- orthorhombic InGa3N3Sb in Pmm2: DFT-r2SCAN (remark: doubtful: it includes the strain energy of another functional's geometry) formation energy -0.20 eV per atom
- orthorhombic In2GaP3 in Imm2, +1.12% shear, axes [010] and [100]: DFT-PBEsol mean distance to the nearest neighbour 2.419 Å, shortest distance from In to its first shell of neighbours 2.526 Å, longest distance from In to its first shell of neighbours 2.542 Å
- Sc5InN6 in C2/m: DFT-PBE hole mass (harmonic mean over directions) 0.511 m_e
- trigonal Ba3CdNb2O9 in P-3m1: DFT-PBE electron effective mass 1.08 electron masses
- BaSrZr2O6 in P4/mmm, +4.5% shear strain between [100] and [001]: DFT-PBE computed smallest direct gap 3.287 eV
- CuGaSSe, two-dimensional crystal: DFT-PBE mean distance to the nearest neighbour 2.353 Å, height between the outermost atoms 3.954 Å, lattice constant a 3.838 Å, mean distance from the Cu site to its 4 nearest neighbours 2.309 Å
- KMgWNbO6 in F-43m: DFT-r2SCAN density 5.862 g/cm³, mean distance to the nearest neighbour 2.126 Å, lattice constant a 7.906 Å, mean distance from the Mg site to its 12 nearest neighbours 2.795 Å
- tetragonal Na2La2Ti3O10 in I4/mmm: WC electron effective mass 0.57 electron masses